Computed values

Task: estimate the r2SCAN-D4//PBE0-D3(BJ) result for the gas-phase reaction In(OMe)3 + NH3 → In(NH2)(OMe)2 + MeOH (remark: not checked against measurements; the saddle lies below the separated products; the reactants first form a complex; the barrier from the reactants' complex may be much higher).
Answer: activation enthalpy at 298 K (one step, from separated reactants) -51.1 kJ/mol

Task: estimate the ωB97M(2)//PBE0-D3(BJ) result for the gas-phase reaction Ge(tBu)4 → GeH(tBu)3 + Me2C=CH2 (remark: not checked against measurements).
Answer: activation enthalpy at 298 K (one step) 399.4 kJ/mol

Q: What does ωB97M-V//PBE0-D3(BJ) give for the gas-phase reaction Hf(N(CH3)2)4 → Hf(CH3NCH2)(N(CH3)2)2 + HN(CH3)2 (remark: this method missed its lab check on main-group barriers; the saddle lies below the separated products)?
A: The activation enthalpy at 298 K (one step) is 159.3 kJ/mol.

Task: estimate the r2SCAN+rVV10//PBE0-D3(BJ) result for the gas-phase reaction AlH(CH3)I → Al(CH3) + HI (remark: the same calculation in ωB97M-V missed its lab check on main-group barriers; the saddle lies below the separated products).
Answer: activation enthalpy at 298 K (one step) 236.2 kJ/mol

Q: What does ωB97M-V//ωB97X-D3(BJ) give for the gas-phase reaction Si(CH3)3(OCH3) + Si(NH2)4 → Si(CH3)3(NHSi(NH2)3) + CH3OH (second reactant: a molecular model of an amino group; surface modeled: silicon nitride) (remark: not checked against measurements)?
A: The activation enthalpy at 298 K (from separated reactants, singlet path) is 132.5 kJ/mol.

Q: What does ωB97M(2)//PBE0-D3(BJ) give for the gas-phase reaction ScEt3 + H2O → ScEt2(OH) + C2H6 (remark: not checked against measurements; the reactants first form a complex; the barrier from the reactants' complex may be much higher)?
A: The activation enthalpy at 298 K (one step, from separated reactants) is -77.0 kJ/mol.

Task: estimate the ωB97M-V//PBE0-D3(BJ) result for the gas-phase reaction BH2(NEt2) → BH + HNEt2 (remark: not checked against measurements; the saddle lies below the separated products; the program warned about an electronic state).
Answer: activation enthalpy at 298 K (one step) 435.3 kJ/mol, Gibbs energy of activation at 298 K and 1 bar (one step) 435 kJ/mol, Gibbs energy of activation at 500 K and 1 bar (one step) 434 kJ/mol and Gibbs energy of activation at 700 K and 1 bar (one step) 433 kJ/mol

Task: estimate the RPBE//PBE0-D3(BJ) result for the gas-phase reaction Zn(N(CH3)2)(C2H5) → ZnH(N(CH3)2) + C2H4 (remark: the same calculation in ωB97M-V missed its lab check on main-group barriers).
Answer: activation enthalpy at 298 K (one step) 196.2 kJ/mol

Q: What does r2SCAN-D4//ωB97X-D3(BJ) give for the reaction of MoCl4 with CH3OH to form Mo(CH3O)Cl3 and HCl in the gas phase (remark: the same calculation in ωB97M-V missed its lab check on activation energies; the saddle lies below the separated products)?
A: The activation enthalpy at 298 K (from separated reactants, triplet path) is -9.5 kJ/mol.

Q: What does PW6B95-D3(BJ)//ωB97X-D3(BJ) give for the gas-phase ligand exchange Ru(C2H5)Cp(CO)2 + AlH3 → RuHCp(CO)2 + AlH2(C2H5) (remark: not checked against measurements)?
A: The activation enthalpy at 298 K (from separated reactants, singlet path) is 82.7 kJ/mol.

Task: estimate the PBE0-D3(BJ) result for the gas-phase reaction AsI3 + H2O → AsI2(OH) + HI (remark: not checked against measurements; the barrier from the reactants' complex may be much higher).
Answer: activation enthalpy at 298 K (one step, from separated reactants) 68.5 kJ/mol and activation entropy at 298 K and 1 bar (one step, from separated reactants) -139 J/(mol K)

Task: estimate the CCSD(T)//PBE0-D3(BJ) result for the gas-phase reaction InH3 → InH + H2 (remark: not checked against measurements).
Answer: activation enthalpy at 298 K (one step) 212.3 kJ/mol

Task: estimate the r2SCAN-D4//PBE0-D3(BJ) result for the gas-phase reaction CH3NHCH2CH2N(CH3)CH3 → CH3N(CH3)CH2CH2NCH2 + H2 (remark: the same calculation in ωB97M-V missed its lab check on main-group barriers).
Answer: activation enthalpy at 298 K (one step) 260.7 kJ/mol

Q: What does ωB97M-V//ωB97X-D3(BJ) (ωB97X-V for some structures) give for the homogeneous gas reaction in which Mo(CO)5 oxidatively adds SiH2Cl2 to afford MoH(SiHCl2)(CO)5 (remark: this method missed its lab check on activation energies)?
A: The activation enthalpy at 298 K (from separated reactants, singlet path) is -79.3 kJ/mol.

Q: What does ωB97M-V//PBE0-D3(BJ) give for the gas-phase reaction SiI3N(CH3)2 → SiIN(CH3)2 + I2 (remark: this method missed its lab check on main-group barriers; the program warned about an electronic state)?
A: The activation enthalpy at 298 K (one step) is 282.5 kJ/mol.

Task: estimate the PBE0-D3(BJ) result for the gas-phase reaction GaBr3 + H2S → GaBr2(SH) + HBr (remark: not checked against measurements; the saddle lies below the separated products; the barrier from the reactants' complex may be much higher).
Answer: activation enthalpy at 298 K (one step, from separated reactants) 8.2 kJ/mol and activation entropy at 298 K and 1 bar (one step, from separated reactants) -144 J/(mol K)